{"formula": "hydroxylated hexagonal La2O3(0001), with 10.0 OH per nm²", "case": "reaction O-H* + Ru(EtCp)2 → O-Ru(EtCp)* + EtCpH (Ru(EtCp)2 = bis(ethylcyclopentadienyl)ruthenium) at a full inhibitor layer of aniline (bound by aniline + OH* → C6H6N* + H2O; 3.3 per nm²), 1.20 nm² cell", "xc": "HSE06-D3(BJ)//r2SCAN+rVV10", "remark": "not checked against measurements; from a constrained structure, not a true saddle; the slab has a lower form; the surface has many forms, and lower ones may exist", "transition-state energy relative to the separated reactants [eV]": 5.10, "E_TS − E_IS, with the adsorbed state as initial state (IS) [eV]": 5.96, "TS energy on the inhibited surface relative to that on the uninhibited surface, each at its best site [eV]": 3.78}
{"formula": "amorphous SiO₂ with 4.1 OH per 100 Å² of surface", "case": "MoO2Cl2 adsorbed on a full inhibitor layer of (dimethylamino)dimethyl(octyl)silane (bound by SiMe2(nOct)(NMe2) + H* → SiC10H23* + C2H7N; 2.8 per nm²), at a gas pressure of 10 Pa, in a 1.45 nm² simulation cell", "xc": "transition-state theory on optB88-vdW//r2SCAN+rVV10", "remark": "not checked against measurements; one patch of a glass that a learned potential made; the slab has a lower form; with estimated vibrations", "log10 of the equilibrium fractional coverage of the molecular (non-dissociated) precursor state at 400 °C, ignoring its reactions": -7.0}
{"formula": "amorphous HfO₂ with 6.7 OH per 100 Å² of surface", "case": "reaction Hf(NMe2)4 → HfC8H24N4(H)* (in which the surface's O-H bond parts, with what it took from the surface in brackets; Hf(NMe2)4 = tetrakis(dimethylamido)hafnium) at a full inhibitor layer of butanoic acid (bound by nPrCOOH + OH* → C4H7O2* + H2O; 5.0 per nm²), less one molecule per cell,, supercell area of 1.19 nm²", "xc": "r2SCAN+rVV10", "remark": "not checked against measurements; one patch of a glass that a learned potential made", "transition-state energy relative to the separated reactants [eV]": 0.16, "E_TS − E_IS, with the adsorbed state as initial state (IS) [eV]": 1.02}
{"formula": "clean TiN(100) surface", "case": "reaction Mo(CO)6 → Mo(CO)5* + CO* at a full inhibitor layer of acetylacetone (enol) (bound by Hacac → C5H7O2* + ½ H2; 3.4 per nm²), less one molecule per cell,, supercell area of 1.78 nm²", "xc": "r2SCAN+rVV10", "remark": "not checked against measurements; the top may be a constrained point on the way into the layer", "transition-state energy relative to the separated reactants [eV]": -0.21, "E_TS − E_IS, with the adsorbed state as initial state (IS) [eV]": 0.22, "TS energy on the inhibited surface relative to that on the uninhibited surface, each at its best site [eV]": 0.88}